DFT results

r2SCAN run on Ti₄GaSi₇ (I4̄m2, #119) finished: shear elastic modulus = 115 GPa, tensile modulus = 269 GPa
r2SCAN+rVV10 run on NaScTe₂ (R3̄m, #166) finished: magnetic moment per atom = 0.00 μ_B/atom